Simulation summary

At the PET-OMAD-S (machine-learned potential) level, the (010) surface of Li3AuS2 (Ibam) (5.6 Å film) shows a γ$_{surf}$ of 0.61 J m⁻². According to GGA-PBEsol, the (0001) face of η-TiNi$_3$ (P6$_3$/mmc) (film 10.3 angstroms in thickness) has a γ$_{surf}$ of 2.44 J m⁻². At the MACE-MPA-0 (machine-learned potential) level, the (010) face of BaSeO$_3$ (P2$_1$/m) (film 8.5 angstroms in thickness) shows a γ$_{surf}$ of 0.50 J m⁻². At the r2SCAN meta-GGA level, the (11$\bar{2}$0) face of Ga$_3$AlAs$_4$ (R3m) (film 10.0 angstroms in thickness) (remark: doubtful: it includes the strain energy of another functional's geometry) shows a γ$_{surf}$ of 0.76 J m⁻². At the MS2 level, the (010) face of GaAlAs$_2$ (Pmc2$_1$) (film 20.8 angstroms in thickness) (remark: doubtful: it includes the strain energy of another functional's geometry) shows a γ$_{surf}$ of 0.76 J m⁻². According to BLYP, the (010) face of Ta$_2$O$_5$ (Cmmm) (film 19.7 angstroms in thickness) has a γ$_{surf}$ of 0.52 J m⁻². According to GGA-PBE, the (010) surface of Pb6SSe5 (C2/m) (6.6 Å film) has a γ$_{surf}$ of 0.49 J m⁻². According to PET-MAD-S 1.6 (machine-learned potential), the (11$\bar{2}$0) face of TlNaF$_2$ (R$\bar{3}$m) (film 5.2 angstroms in thickness) has a γ$_{surf}$ of 0.42 J m⁻².